Computed values

formula  symmetry  method  density [g cm⁻³]  signed distance to the hull of all other phases (positive above) [meV atom⁻¹]
GeNCl  P4/nmm  r²SCAN+D4  3.63  212